At the PBEsol level, Nb5VCr2 [C2] shows an average distance from V to its 14 nearest neighbors of 2.894 angstrom and an average distance from Nb to its 14 nearest neighbors of 2.901 angstrom. According to PBEsol, a Bi_Ti center in ilmenite TiNiO₃ (substitution level 1/8) (remark: not the ground state) has a substitutional energy of 7.3 eV.